Simulation summary

r2SCAN+rVV10 predicts that the reaction O-Cu(hfac)* + N2H4 → O-Cu(NHNH2)* + Hhfac (co-reactant's ligand exchange; following O-H* + Cu(hfac)2 → O-Cu(hfac)* + Hhfac; the grafted Cu is bonded to one O of the surface) on α-cristobalite SiO2(101) surface with a single-silanol density of 4.9 nm⁻² (1.63 nm² supercell) has a Cu-O distance at the transition state (a bond that the reaction breaks, longer of two) of 2.44 Å and a lower bound on the transition state's imaginary frequency of 187 cm-1.